Calculated properties

glassy InGaZnO4, In atom (neighbours O at 2.08, 2.28, 2.31, 2.38 and 2.47 Å; nearest metal Zn at 2.92 Å; 2.24 Å from the defect) with the most spin in its sphere at an O vacancy holding two H (charge +1; as one H on metal and a hydroxyl; the missing O was bonded to 1 In and 2 Ga; nearest metals Ga at 2.0 Å, Ga at 2.2 Å, In at 2.3 Å, Zn at 2.9 Å and Zn at 3.0 Å); HSE06 on r2SCAN geometries (remark: a learned potential made the glass; it may ionize in a larger cell; this form is never the stable one in HSE06); s-like net spin within the atom's PAW radius: 0.230 electrons; p-electron spin moment of the atom within its PAW sphere: 0.061 electrons; d component of the site-projected spin magnetisation (PAW sphere): 0.002 electrons